DFT results

Q: What does PBEsol give for hexagonal CoAg in P6_3/mmc (spin-paired calculation)?
A: The volume per atom is 13.4 Å^3/atom.

Q: What does r2SCAN+D3(BJ) give for trigonal SnReS2Se2 in P3m1?
A: The volume per atom is 21.5 Å^3/atom.